Simulation summary

When Al$_{5}$Ga$_{3}$P$_{4}$As$_{4}$ (No. 8) is calculated with HSEsol, the hole effective mass m$_{h}$* harmonically averaged over directions is 0.245 mₑ.
When Co at the Ni position (Co$_{Ni}$) in Ca$_{4}$NiO$_{6}$ (No. 167) (1 in 4) is calculated with EV93, the total spin moment per cell is 0.998 μB and the largest on-site spin moment is 0.777 μB.
When Rh$_{3}$Pt(100) surface (No. 139) (3.8 Å film) is calculated with r²SCAN+D3(BJ)-ATM, the E$_{vac}$ − E$_{F}$ is 5.39 eV.
We ran DFT-HSE06 on a neutral P-site vacancy (V$_{P}$) (6-fold site) in YRu$_{6}$P$_{4}$ (No. 187) (33-atom cell) (remark: doubtful: the average over energy may be far from the value at the Fermi level itself, and can even change the other way) and found that its electronic DOS in a window of about ±0.4 eV centered on the Fermi energy is 0.352 states/eV per atom.